GaNbRu2 (space group P4/mmm)
functional: DFT-r2SCAN
nearest neighbours (Ru–Ga): 2.65 Å
nearest neighbours (Ru–Nb): 2.69 Å

V2Rh3Ir3 (space group P-6m2)
functional: DFT-r2SCAN
electrons per atom (filled shells, V 3d): 3.8
band centre from the Fermi level (filled shells, V 3d): -2.35 eV
electrons per atom (filled shells, Rh 4d): 8.2
band centre from the Fermi level (filled shells, Rh 4d): -3.35 eV
electrons per atom (filled shells, Ir 5d): 7.8
band centre from the Fermi level (filled shells, Ir 5d): -3.71 eV